First-principles data

Formula & Case & Theory & Remark & Result \\
\hline
Ta(110) surface alloy with 25 at.% Au in the outermost layer & - & r2SCAN+rVV10 & the added element's arrangement is assumed & ε$_d$ − E$_F$ of surface-layer Au -4.72 eV; ε$_d$ − E$_F$ of surface-layer Ta 1.01 eV \\
a parallel bilayer of BN in Ab Bc stacking & at +1% biaxial strain, sites lettered from the bottom, anions in capitals & r2SCAN+rVV10 & not checked against measurements & absolute K-point VBM position (referenced to the vacuum above) -6.008 eV; VBM weight on layer 1 from the bottom 100 %; VBM weight on layer 2 from the bottom 0.00 %; conduction band minimum at M relative to the top vacuum level -0.965 eV; CBM weight on layer 1 from the bottom 38 %; CBM weight on layer 2 from the bottom 62 % \\
O-site F dopant in amorphous InGaZnO (In/Ga/Zn = 1/3/6) & at an O site originally bonded to Ga at 1.87 Å, Zn at 1.97 Å, Zn at 2.05 Å, Zn at 2.05 Å & HSE06 (relaxed in HSE06) & a learned potential made the glass; not checked against measurements; one site in one model; the ion has left its site, so it's more like an interstitial near a neutral vacancy; includes a lasting rearrangement of the glass & transition level ε(+/-) measured down from the CBM -0.70 eV \\
isolated neutral F–Nb diatomic system & lowest electronic state found, head-on collision, by centre-of-mass energy & scalar-relativistic ωB97M-V & not checked against measurements & minimum internuclear distance at a collision energy of 1 eV 1.376 Å; minimum internuclear distance at a collision energy of 3 eV 1.335 Å; minimum internuclear distance at a collision energy of 10 eV 1.231 Å; minimum internuclear distance at a collision energy of 30 eV 1.071 Å; minimum internuclear distance at a collision energy of 100 eV 0.852 Å; minimum internuclear distance at a collision energy of 300 eV 0.659 Å \\
[Co(C$_2$H$_8$N$_2$)(H$_2$O)$_4$]²⁺ dissolved in water & octahedral, quartet, ligand bound by 2 amine N; ligand, in any protonation state: ethylenediamine & ωB97M-V/SMD//B3LYP-D4 with no outer waters & - & lowest Wiberg bond order from Co to the ligand's amine N 0.21; highest Wiberg bond order from Co to the ligand's amine N 0.22; lowest Co–OH2 Wiberg bond index 0.14; WBI_max(Co–OH₂) 0.15 \\
gas-phase reaction Si(NMe2)2(OH)2 → Si(NMe2)(OH)2 + NMe2 & - & CCSD(T)//PBE0-D3(BJ) & not checked against measurements & bond-breaking enthalpy at 298 K 423.5 kJ/mol \\
adsorbed Au atom (Au_ad) on free-standing monolayer 1T-HfSe$_2$ & - & rev-vdW-DF2 & not checked against measurements & binding energy of the free neutral atom to the sheet (positive if bound) 1.49 eV \\
Hf$_{0.5}$Zr$_{0.5}$O$_2$:Lu,Ta (3.12 and 3.12 cat%, respectively) in the monoclinic P21/c phase & stress-free, one quasi-random Hf15Zr15LuTaO64 cell & DFT-HSE06 & not checked against measurements & calculated band-gap energy (counting any defect levels) 5.22 eV \\